With PBEsol on HSE06 geometries, we obtain for a complex of a copper interstitial and a hafnium dopant on a silicon site (Cuᵢ–Hf_Si) in α-quartz silica (space group P3₂21, No. 154) (charge 0, spin 1/2, about C1 symmetry, nucleus: Cu with 2 O at 2.14 to 2.17 Å and 1 Hf at 2.61 Å, part of the defect and with the most spin) (remark: transition-metal guests' couplings missed their lab check; this charge is never the stable one; much of the isotropic part may be the PAW potential's error; the orbital term is left out, and may be large) an isotropic hyperfine coupling constant a_iso for ⁶³Cu of 4410 MHz.